First-principles data

We ran r²SCAN ΔSCF on C on O's site next to Mg on Zr's site in monoclinic ZrO2 (P21/c) (charge -2, on the O site with 3 Zr at 2.05 to 2.16 Å, atom: Mg with 6 O at 2.03 to 2.32 Å, part of the defect) (remark: such values missed their lab check, which had only other elements; the frozen core may make Mg's shifts 10 to 20% too large) and found that its core-level Mg 2p binding-energy shift (relative to Mg on Zr's site at charge -2) is 0.11 eV, its initial-state part of the Mg 2p shift (relative to Mg on Zr's site at charge -2) is 0.15 eV and its final-state (screening) part of the Mg 2p shift (relative to Mg on Zr's site at charge -2) is -0.04 eV. When Mg on Al's site next to interstitial H in rhombohedral LaAlO3 (R-3c) (charge 0, atom: Mg with 1 H at 1.88 Å and 6 O at 1.91 to 2.10 Å, part of the defect) is calculated with HSE06 ΔSCF on r²SCAN geometries (remark: such values missed their lab check, which had only other elements; the frozen core may make Mg's shifts 10 to 20% too large), the core-level Mg 2p binding-energy shift (relative to Mg on Al's site at charge -1) is 0.45 eV.